compound; space group; system; method; remark; ⁹¹Zr quadrupole coupling constant CQ [MHz]; EFG asymmetry parameter η
monoclinic ZrO2; P21/c; Os on Zr's site, charge +1, spin 3/2, about C1 symmetry, nucleus: Zr with 7 O at 2.04 to 2.25 Å, 3.22 Å from the atom with the most spin; HSE; "not checked against measurements; the sign means little, as η is near 1"; -18.3; 1